First-principles data

formula, symmetry, theory, volume-normalized absorption cross section of a small nanosphere in water (400–700 nm) [μm²/μm³], volume-normalized absorption cross section of a small nanosphere in water (700–1350 nm) [μm²/μm³]
Zr₃NiPd₂Zn₃, P6̄2m, r2SCAN meta-GGA, 15, 5.1
Y₄Ir₂Zn, R3̄m, r2SCAN meta-GGA, 20, 8.4
MgFePd₂, P4/mmm, r2SCAN meta-GGA, 20, 4.2
Hf5Al, Cmmm, r2SCAN meta-GGA, 16, 4.1
Fe2Ni, P-3m1, r2SCAN meta-GGA, 15, 5.0
AgIn, C2/m, r2SCAN meta-GGA, 9.6, 2.6
Ni2CuZn, I4/mmm, r2SCAN meta-GGA, 19, 5.3
Sr2Au15In2, R-3m, r2SCAN meta-GGA, 25, 3.6
La₄RhPtAu₂, P2/m, r2SCAN meta-GGA, 23, 3.9
KTl₂IrBr₈, P2/m, r2SCAN+rVV10, 8.6, 5.3
CaMgGe₂, Pnma, r2SCAN meta-GGA, 11, 6.8
V₄MoSn, P4/mmm, r2SCAN meta-GGA, 10, 3.1